DFT results

| formula | case | functional | remark | removal energy (at the easiest site found, with any ligands taken from the surface) [eV] |
|---|---|---|---|---|
| initially bare Si(100), with buckled dimers (p(2×2)), after adsorbing 6.8 HF per nm² | removal of one surface atom as SiF3(g), 1.18 nm² cell | RPBE//r2SCAN+rVV10 | not checked against measurements; a rebuilt layer, which a real surface needn't reach; an upper bound | 2.71 |